Simulation summary

r2SCAN+rVV10 predicts that an isolated slab with 6 metal-atom layers built from bulk ferroelectric Pca21 HfO2 in the (001) orientation (bulk polarization along c, both surfaces with 1 H2O adsorbed apiece per 26 Å² cell, surface polarity assigned as cleaved) (remark: not checked against measurements; the film left that phase as it relaxed, and what it became depends on the search) has a change from the bulk in the spacing between cation layers 1 and 2 (counted from the polarization's positive face) of -8.8 %, a change from the bulk in the spacing between cation layers 2 and 3 (counted from the polarization's positive face) of 12.1 %, a change from the bulk in the spacing between cation layers 3 and 4 (counted from the polarization's positive face) of -9.0 %, a change from the bulk in the spacing between cation layers 4 and 5 (counted from the polarization's positive face) of 12.1 % and a change from the bulk in the spacing between cation layers 5 and 6 (counted from the polarization's positive face) of -8.8 %.